Ti2GeO6 (space group P42/mnm), (001) face, thickness t = 17.6 Å | r²SCAN | VBM depth below vacuum 6.15 eV
lead tin sulfide Pb4SnS5 (space group C2/m), (010) face, thickness t = 8.3 Å | LDA | VBM depth below vacuum 4.71 eV